Calculated properties

Crystal  Space group  Theory  Highest LO frequency of the IR-active modes [1/cm]
ordered Mg0.5Hg0.5Se0.5S0.5  No. 160  r²SCAN and r²SCAN+rVV10  348
Li2MgSi  P-43m  r²SCAN  425